[DFT (PBEsol)] Mg3Zn3S2Se4 [Cm, monoclinic], +2% uniaxial strain along [010]: atomic volume = 23.2 Å^3/atom